First-principles data

A Ga atom (bonded to 4 O and 1 H; to 5 O without the defect; 1.78 Å from the defect) at an O vacancy holding one H (charge +1; as H on metal; the missing O was bonded to 3 Ga; nearest metals Ga at 1.8 Å, Ga at 1.8 Å, Ga at 2.0 Å, Zn at 2.9 Å and Ga at 3.0 Å) in a-GaZnO (Ga:Zn = 5:1) was studied in HSE06 on r2SCAN geometries (remark: such values missed their lab check; a learned potential made the glass), where its C_Q(⁷¹Ga) equals 25.4 MHz.
A Ga atom (bonded to 4 O; 3.31 Å from the defect) at an O vacancy holding one H (charge -1; as H on metal; the missing O was bonded to 3 In; nearest metals In at 1.9 Å, In at 2.0 Å, In at 2.4 Å, In at 3.0 Å and Ga at 3.5 Å) in amorphous In-Ga-Zn oxide (In:Ga:Zn = 3:2:1) was studied in r2SCAN meta-GGA (remark: such values missed their lab check; a learned potential made the glass; metals trap two of the electrons, and in HSE06 such forms are almost never as stable as charge +1), where its C_Q(⁷¹Ga) equals 18.0 MHz and its asymmetry parameter of the nuclear quadrupole interaction equals 0.52.
Within LAK on r2SCAN geometries, a Ga atom (bonded to 4 O at 1.81 to 1.89 Å) in non-crystalline Ga₂O₃ (defect-free, quenched sample 7) (remark: such values missed their lab check; a learned potential made the glass) is found to have a C_Q(⁷¹Ga) of 20.4 MHz.
Within HSE06 on r2SCAN geometries, a Ga atom (bonded to 4 O; 3.40 Å from the defect) at interstitial H (charge +1; as a hydroxyl; nearest metals Ga at 2.4 Å, Ga at 2.5 Å, In at 2.5 Å, Ga at 2.7 Å and Ga at 3.3 Å) in a-InGaO (In:Ga = 1:5) (remark: such values missed their lab check; a learned potential made the glass) is found to have a C_Q(⁷¹Ga) of 18.5 MHz.